Simulation summary

In4GaP4As (space group I-4m2) | vdW-DF2 (remark: doubtful: it includes the strain energy of another functional's geometry) | formation energy from the elements: -0.18 eV/atom
VMn2As (space group Fm-3m, no. 225) | r2SCAN (remark: without LO-TO splitting) | highest optical phonon frequency at Γ: 328 cm^-1
pyrite platinum pernitride, Bi_Pt, substituted fraction x = 1/8 | r2SCAN | length of lattice vector a: 4.911 angstrom | doped-site bond distance d_avg, averaged over the 6 nearest neighbours: 2.281 angstrom | ΔV_atom/V_atom: 5.784 %
PbSnS2 (space group R-3m, no. 166), Sb_Sn, substituted fraction x = 1/7 | r2SCAN | length of lattice vector a: 4.156 angstrom | lattice parameter c: 20.54 angstrom | doped-site bond distance d_avg, averaged over the 6 nearest neighbours: 2.807 angstrom | ΔV_atom/V_atom: -0.086 %
Nb5VCr2 (space group C2) | PET-OMat-S (machine-learned potential) | average volume per atom: 16.1 A^3/atom
La2Ag3CuAl4 (space group C222, no. 21), Ba_La, substituted fraction x = 1/6 | AM05 (remark: doubtful: it includes the strain energy of another functional's geometry) | energy of substitution: 1.09 eV
Ag2GaAl6 (space group C2/m) | r2SCAN | density of states within about 0.2 eV of the Fermi energy: 0.331 states/eV per atom
ordered Cd0.6Zn0.4S0.6Te0.4(100) slab (space group I-4m2, no. 119), film thickness 4.2 Å | LDA | ionization potential (IP): 5.35 eV
MoRh5Ga4(110) slab (space group P4/mmm, no. 123), film thickness 8.1 Å | r2SCAN | surface energy: 1.71 J/m²
α-cristobalite silica, Au_Si, 25% Au doping | r2SCAN | total spin magnetic moment of the cell: 1 μB | largest single-site spin moment (m_max): 0.202 μB
AuCu2GaTe4 (space group I-42m, no. 121), neutral Au_i, calculated in a cell of 32 atoms | r2SCAN | max. displacement of host atoms: 2.427 angstrom
Mn4Co8ZnIn3 (space group Pm-3m, no. 221) | r2SCAN | density of states within about 0.4 eV of the Fermi energy: 0.903 states/eV per atom | spin polarization near the Fermi level: -46.13 % | largest single-site spin moment (m_max): 3.592 μB
TeAsCl (space group P3m1, no. 156) | HSE06+D3(BJ) | electron effective mass: 0.21 m_0
Ba2Ca2PBiO (space group I4mm, no. 107), K_Ba (6-fold site), substituted fraction x = 1/10 | PBEsol (remark: doubtful) | energy of substitution: 1.49 eV
ScPtAg(001) slab (space group P4/nmm, no. 129), film thickness 8.7 Å | HSE06 (remark: doubtful: it includes the strain energy of another functional's geometry) | surface energy: 1.43 J/m²
TaNb6Ru7 (space group P-1, no. 2), Hf_Nb (8-fold site), substituted fraction x = 1/12 | HSE06 | density of states within about 0.4 eV of the Fermi energy: 0.263 states/eV per atom
CaAu6Ge2 (space group P4/mmm, no. 123), Pd_Au (12-fold site), substituted fraction x = 1/24 | r2SCAN+SOC (remark: doubtful: it includes the strain energy of another functional's geometry) | energy of substitution: -0.30 eV
Mg8Bi(100) slab (space group I4/mmm, no. 139), film thickness 4.9 Å | WC | work function Φ: 2.86 eV
Ra2GeO4 (space group I4/mmm), (001) surface, 6.7 Å film | HSE06 | calculated direct band gap: 2.884 eV
sulfur trioxide (SO3) (space group P21/c, no. 14) | HSE06 | calculated largest eigenvalue gap in the neighborhood of the Fermi level: 7.425 eV | calculated energy gap between occupied and unoccupied states: 7.425 eV
Rb2CuAuI2Br4 (space group Fmmm, no. 69) | r2SCAN | hole effective mass (harmonic mean over directions): 0.268 m_0
ZrPdIn5 (space group P4/mmm, no. 123), neutral V_Pd, calculated in a cell of 28 atoms | r2SCAN | density of states within about 0.4 eV of the Fermi energy: 0.441 states/eV per atom
ordered PbS0.5Te0.25Se0.25, two-dimensional crystal | r2SCAN (remark: doubtful) | electron affinity χ: 2.82 eV
ordered Ba0.5Sr1.5HfSe4 (space group Pm, no. 6) | SOGGA11-X | calculated VBM–CBM gap: 4.71 eV